With GGA-PBE, we obtain for trigonal Mo₃TiN₄ (space group P-3m1) a ΔEf of -0.7 eV per atom.